Computed values

According to r²SCAN+rVV10, the band of the Si-I stretch of I bonded to Si (mixed with the skeletal bend at SiH2 bonded to I and O; one mode per cell) at the reacting site after the step O-H* + SiH2I2 → O-SiH2I* + HI on hydroxylated (101) face of α-cristobalite SiO2 with 4.9 OH nm⁻² present as single silanols (simulation cell of 1.6 nm²) (remark: not checked against measurements; the product may have lower forms; less sure, as it couples to atoms that were held) has an infrared intensity (per cell, field normal to the surface) of 3.5 km/mol. At the r²SCAN+rVV10 level, the band of the antisymmetric C-H stretch of CH3 bonded to N (one mode per cell) at the reacting site after the step SiMe3(NMe2) → SiMe3* + NMe2* on (0001)-oriented α-Al2O3 with a bare surface (simulation cell of 1.4 nm²) (remark: not checked against measurements; the product may have lower forms) shows an infrared intensity (per cell, field normal to the surface) of 6.4 km/mol. At the r²SCAN+rVV10 level, the band of the symmetric Ge-Si stretch of SiH2 bonded to two Ge (one mode per cell) at the reacting site after the step SiH2(g) → SiH2* (at neighbouring atoms of two dimers in one row (bare Ge and bare Ge)) on clean Si(001)-2×1 (2.4 nm² cell) (remark: not checked against measurements; this method's intensities are noisy on Si and Ge, and weak ones by twofold or more; the product may have lower forms; less sure, as it couples to atoms that were held) shows an infrared intensity (per cell, field normal to the surface) of 0.3 km/mol. At the rev-vdW-DF2 level, the band of the torsion of OH bonded to Hf (mixed with the Hf-O stretch of OH bonded to Hf; 4 modes per cell) at the reacting site before the step O-H* + HfI4 → O-HfI3* + HI on OH-covered monoclinic HfO2(-111) (2.3 terminal OH nm⁻², 2.3 bridging OH nm⁻²) (simulation cell of 1.3 nm²) (remark: not checked against measurements; less sure, as it couples to atoms that were held) shows an infrared intensity (per cell, field normal to the surface) of 70 km/mol. At the GGA-PBEsol level, the band of the Hf-N stretch of N bonded to two C and Hf (mixed with the rock of CH3 bonded to N; the lower in wavenumber of 2 such; one mode per cell) at the reacting site after the step Ge-H* + Hf(NEtMe)4 → Ge-Hf(NEtMe)3* + HNEtMe on Ge(100)-(2×1), with one H on each dimer atom (1.3 nm² cell) (remark: not checked against measurements; the product may have lower forms; rough, from few k-points) shows an infrared intensity (per cell, summed over both in-plane directions) of 22 km/mol. At the GGA-PBEsol level, the band of the C-C stretch of CH bonded to two C and Hf (mixed with the bend of CH bonded to two C and Hf; the highest in wavenumber of 3 such; one mode per cell) at the reacting site after the step N-H* + Hf(MeCp)2Me(OMe) → N-Hf(MeCp)2(OMe)* + CH4 on β-Si3N4(0001) with 6.0 NH2 and 6.0 NH per nm² (1.5 nm² cell) (remark: not checked against measurements; the product may have lower forms; rough, from few k-points) shows an infrared intensity (per cell, summed over both in-plane directions) of 3.5 km/mol.